Computed values

Crystal & Symmetry & System & Theory & Average outward relaxation of the first-neighbor shell around the defect [Å] & Maximum displacement of a host atom from its unrelaxed position [Å] \\
\hline
TaC & P3m1, #156 & neutral missing tantalum atom (v_Ta) (site 1 of 5), 30 atoms per supercell & DFT-PBE & 0.206 & 0.328 \\
ordered Si0.5Sn0.5 & Imm2, #44 & neutral missing tin atom (v_Sn) (site 3 of 3), 30 atoms per supercell & DFT (LDA) & -0.780 & 2.520 \\
ordered W0.25Mo0.75Te2 & Imm2, #44 & neutral missing molybdenum atom (v_Mo) (site 1 of 2), 24 atoms per supercell & rev-vdW-DF2 & -0.075 & 0.126 \\
ordered Hf0.75Ti0.25N & Pm-3m, #221 & neutral missing hafnium atom (v_Hf), 32 atoms per supercell & DFT-r2SCAN & 0.049 & 0.093 \\
MnBiS2Cl & C2/m, #12 & neutral sulfur antisite on the chlorine site (S_Cl), 30 atoms per supercell & DFT-PBEsol & -0.134 & 0.414 \\
B6As & R-3m & neutral As vacancy, 28-atom cell & DFT-PBE & 0.080 & 0.228 \\
Y2Hf2O7 & C2/m, #12 & neutral missing oxygen atom (v_O) (2-fold site), 33 atoms per supercell & DFT-PBEsol & -0.169 & 0.169 \\
Ga4AlP5 & Imm2 & neutral P vacancy (next to 2 Al and 2 Ga), 30-atom cell & DFT-PBE & -0.197 & 0.238 \\
TiS2 & P-3m1, #164 & neutral missing titanium atom (v_Ti), 27 atoms per supercell & PBE+D3(BJ) & 0.041 & 0.057 \\
Mg5ZnO6 & Amm2 & neutral O vacancy (site 5 of 6), 48-atom cell & DFT-PBEsol & -0.019 & 0.293 \\
InGa2AlO6 & R3, #146 & neutral missing indium atom (v_In), 40 atoms per supercell & DFT-PBE & 0.103 & 0.371 \\
NaSbTe2 & R-3m, #166 & neutral missing antimony atom (v_Sb), 28 atoms per supercell & DFT-PBEsol & 0.054 & 0.091 \\
SiO2 & Ima2, #46 & neutral missing oxygen atom (v_O) (site 3 of 3), 48 atoms per supercell & DFT-PBEsol & -0.354 & 0.390 \\
ferroelectric LiNbO3 & R3c, #161 & neutral missing lithium atom (v_Li), 40 atoms per supercell & DFT-PBE & 0.115 & 0.151 \\
Pd3Pb2S2 & R-3m, #166 & neutral missing lead atom (v_Pb) (8-fold site), 28 atoms per supercell & DFT-PBEsol & 0.001 & 0.043 \\
TiNb2Al9 & C2/m, #12 & neutral missing niobium atom (v_Nb), 36 atoms per supercell & DFT-PBEsol & -0.024 & 0.159 \\